First-principles data

| Compound | Symmetry | Method | Density of states within about 0.2 eV of the Fermi level [states/eV per atom] | Spin polarisation near the Fermi level [%] | Largest spin moment on one atom [μB] |
|---|---|---|---|---|---|
| NdRu2CP | Cmcm, no. 63 | OFR2 | 0.668 | 44.38 | 2.326 |